DFT results

CaFeOSe [Cmc21], 300 K
functional: r2SCAN meta-GGA
lattice thermal conductivity (κl) along [100]: 4.9 W/m-K
phonon thermal conductivity along b: 4.0 W/m-K
c-axis lattice thermal conductivity: 5.0 W/m-K

Ca2MoO6Zn [P21/c], 300 K
functional: r2SCAN meta-GGA
lattice thermal conductivity (κl) along [100]: 3.2 W/m-K
phonon thermal conductivity along b: 3.0 W/m-K
c-axis lattice thermal conductivity: 3.5 W/m-K

SrRh2(SeO3)4 [P2/m], at 600 K
functional: r2SCAN meta-GGA
lattice thermal conductivity (κl) along [100]: 2.2 W/m-K
phonon thermal conductivity along b: 3.1 W/m-K
c-axis lattice thermal conductivity: 2.1 W/m-K

nickel antimonate [P42/mnm], 600 K
functional: r2SCAN+U
phonon thermal conductivity: 13 W/m-K
isotopically pure lattice thermal conductivity: 13 W/m-K
lattice thermal conductivity at a grain size of 100 nm: 8.7 W/m-K
phonon thermal diffusivity Dph: 3.9 mm²/s
heat capacity at constant volume (Cv): 3.38 MJ/(m³ K)
heat-capacity-weighted anharmonic phonon linewidth as a percentage of frequency: 1.9

Sr2FeO3 [Immm], at 600 K
functional: r2SCAN+U
lattice thermal conductivity (κl) along [100]: 2.6 W/m-K
phonon thermal conductivity along b: 3.9 W/m-K
c-axis lattice thermal conductivity: 3.5 W/m-K

NASICON-type MnO24P6Ti4, 300 K
functional: r2SCAN+U
phonon thermal conductivity: 1.8 W/m-K
isotopically pure lattice thermal conductivity: 1.8 W/m-K
lattice thermal conductivity at a grain size of 100 nm: 1.7 W/m-K
phonon thermal diffusivity Dph: 0.87 mm²/s
heat capacity at constant volume (Cv): 2.10 MJ/(m³ K)
heat-capacity-weighted anharmonic phonon linewidth as a percentage of frequency: 3.8

Ba5Bi3 [P63/mcm], 300 K
functional: r2SCAN+rVV10
phonon thermal conductivity: 0.54 W/m-K
isotopically pure lattice thermal conductivity: 0.54 W/m-K
lattice thermal conductivity at a grain size of 100 nm: 0.50 W/m-K
phonon thermal diffusivity Dph: 0.58 mm²/s
heat capacity at constant volume (Cv): 0.93 MJ/(m³ K)
heat-capacity-weighted anharmonic phonon linewidth as a percentage of frequency: 3.8

MgCdGe2As4 [I-4], at 300 K
functional: r2SCAN+rVV10
phonon thermal conductivity: 8.4 W/m-K
isotopically pure lattice thermal conductivity: 8.6 W/m-K
lattice thermal conductivity at a grain size of 100 nm: 3.7 W/m-K
phonon thermal diffusivity Dph: 5.4 mm²/s
heat capacity at constant volume (Cv): 1.56 MJ/(m³ K)
heat-capacity-weighted anharmonic phonon linewidth as a percentage of frequency: 0.87